Computed values

| compound | case | method | activation energy of hydrogen self-diffusion with 2% vacancies on the hydrogen sublattice from molecular dynamics with a universal machine-learning interatomic potential [eV] |
|---|---|---|---|
| PbFCl-type barium hydride bromide | element: H, temperature: 900, vacancies: 2 | PET-MAD, by classical dynamics | 0.80 |